Computed values

Crystal	Symmetry	Case	Theory	Remark	Result
monoclinic cobalt nickel aluminum silicide (Co3NiAlSi3)	Pm, #6	(010) surface	r2SCAN	-	surface formation energy 2.07 J/m2
cristobalite-type BAsO4	I-4, #82	-	r2SCAN+rVV10	-	shear modulus of elasticity 47 GPa; Young's modulus 112 GPa
hexagonal scandium germanide (Sc3Ge)	P63/mmc, #194	-	r2SCAN	-	ρ_calc 4.21 g/cm³; signed distance to the hull of all other phases (positive above) 140 meV per atom; cohesive energy 4.46 eV per atom; N(EF) 0.47 per eV per atom
orthorhombic magnesium zinc telluride (MgZnTe2)	Pna21, #33	(320) surface	r2SCAN	-	surface formation energy 0.31 J/m2
Cs2CuInCl6	I4/mmm	-	HSEsol	-	volume per atom 27.1 Å3/atom
tetragonal Ti2CuSn intermetallic	I4/mmm, #139	-	r2SCAN	-	volume per atom 16.6 Å3/atom
monoclinic vanadium tungsten germanide (V8WGe)	P2/m, #10	(112) surface	r2SCAN	-	work function Φ 4.69 eV
orthorhombic strontium vanadium oxide (Sr5V6O18)	Cmmm, #65	-	r2SCAN	-	E_f -2.94 eV per atom
orthorhombic gadolinium molybdenum oxide (Gd2Mo3O12)	Pba2, #32	(110) surface	r2SCAN	perhaps lowered by a distortion	surface formation energy 0.56 J/m2
VCrCo2Si2	P21/m	(10-1) surface	PBEsol	-	surface formation energy 2.85 J/m2
monoclinic CaMn2GeN4	Pc, #7	-	r2SCAN	-	largest site-resolved magnetic moment 3.55 μB; spontaneous magnetization 0.00 T; min(E_non-FM) − EFM -82 meV per magnetic atom
rhombohedral yttrium platinum silicide (Y2Pt3Si)	R-3m, #166	-	r2SCAN	-	calculated energy band gap 0.00 eV
trigonal Hf2Zr2Mn6InGa	P-3m1, #164	-	r2SCAN	-	B0 91 GPa
rhombohedral Rb2K4CdP2Te	R-3m, #166	-	r2SCAN	-	total magnetic moment per atom 0.00 μB per atom
cubic Hg2SiSF6	Fd-3m, #227	-	HSE06	-	calculated min. direct gap 3.94 eV; calculated E_gap with SO coupling 3.93 eV
trigonal potassium sodium niobium oxide (KNaNb2O4)	P-3m1, #164	-	r2SCAN+rVV10	-	E_f -2.47 eV per atom